{"compound": "(11-20)-oriented RbZnP surface", "space_group": "P-6m2", "system": "t_film = 10.1 Å", "method": "r2SCAN+D3(BJ)", "ionisation energy [eV]": 3.58}
{"compound": "Ba2Ir3O8", "space_group": "C2/m", "system": "neutral Ba vacancy, 26-atom supercell, referenced to the pure elements", "method": "SevenNet-0 (machine-learned potential)", "formation enthalpy [eV]": 5.38}
{"compound": "Co", "system": "(0001) film, about 15 Å thick, with Fe for the outermost Co", "method": "DFT-HSE06", "theoretical band gap [eV]": 0.00}
{"compound": "YSi2", "space_group": "P6/mmm", "method": "MS-PBEl", "theoretical band gap [eV]": 0.00, "measured": "YSi2 (phase not stated): band gap = 0 eV (metallic, no gap)"}